When rhombohedral Y2Co3Al (space group R-3m) is calculated with r2SCAN, the mass density is 6.28 g/cm^3, the energy relative to competing phases is 49 meV per atom, the cohesive energy is 4.55 eV/atom and the density of states at the Fermi level is 0.66 per eV per atom.
When monoclinic ordered Mg0.8Hg0.2O (space group C2/m) is calculated with r²SCAN+rVV10, the mass density is 5.93 g/cm^3, the energy relative to competing phases is 22 meV per atom and the cohesive energy is 4.71 eV/atom.
We ran r2SCAN on L12 TiNi3 and found that its shear modulus μ is 107 GPa and its modulus of elasticity in tension is 276 GPa.
We ran r²SCAN+U on orthorhombic Mg3Fe2PdO4(BO3)2 (space group Pbam) and found that its K0 is 169 GPa.
When ThMo2Tc3O14 (space group R-3m) is calculated with r²SCAN+U, the μ₀M (noncollinearity allowed) is 0.00 T and the m_net per magnetic atom (spins free to rotate) is 0.00 Bohr magnetons.
We ran r2SCAN on the (100) face of orthorhombic AlSbO4 (aluminium antimonate) (space group Cmmm) and found that its surface formation energy is 0.8 J m⁻².
When cubic Co2TiIn (space group Fm-3m) (double counting: fixed, bands: r2scan, kelvin: 600) is calculated with r²SCAN+DMFT at 600 K with a fixed double counting, the magnetic-ion share of the DMFT DOS at the gap edge where that share is smaller (0 if gapless or if a wide band sets the gap) is 0.00 %.
We ran r2SCAN on triclinic Be4Ni3Al5O16 (1-11) (space group P1) and found that its surface formation energy is 1.7 J m⁻².
We ran r2SCAN on the (010) surface of CoAuO2 (space group Cmmm) and found that its surface formation energy is 0.1 J m⁻².
When monoclinic Ga2HfO5 (space group C2/c) is calculated with r2SCAN, the heat of formation is -2.6 eV/atom.
We ran TASK on monoclinic VPO5 (oxovanadium(V) phosphate) (space group C2/m) and found that its TASK-calculated energy separation between the lowest direct gap and the fundamental gap is 0.07 eV.
We ran r2SCAN on cubic CrIrSi2 (space group Pm-3m) and found that its mass density is 10.29 g/cm^3, its energy relative to competing phases is 284 meV per atom, its cohesive energy is 5.24 eV/atom and its density of states at the Fermi level is 0.23 per eV per atom.
When monoclinic Sr3Tm2Si5 (space group P21/m) is calculated with r2SCAN (remark: 4f moments left out; the magnetic order is undecided), the net spin moment is 0.1 Bohr magnetons per atom.
We ran r²SCAN+rVV10 on orthorhombic KCaAsO4·8H2O (space group Amm2) and found that its net spin moment is 0.0 Bohr magnetons per atom.
We ran r2SCAN on tetragonal HoTi3Sn (space group P4/nmm) and found that its heat of formation is -0.3 eV/atom.
When monoclinic CoRhZrTe6 (space group Pm) is calculated with r²SCAN+rVV10, the net spin moment is 0.0 Bohr magnetons per atom.